First-principles data

PBE0-1/3 predicts that monoclinic C30H18 (P21/c, #14) (4 GPa) has a calculated direct band gap of 4.174 eV. GGA-PBEsol gives α-zinc pyrovanadate (C2/c, #15) (3 GPa) an orientationally averaged effective hole mass (harmonic average) of 1.845 m0.